{"formula": "AlSi3C3N", "sg": "P3m1", "xc": "DFT (r2SCAN)", "rigidity modulus [GPa]": 177, "E [GPa]": 419}
{"formula": "As2 Mn5 Te2", "sg": "P-4m2", "xc": "r2SCAN+rVV10", "ΔHf [eV atom⁻¹]": -0.46}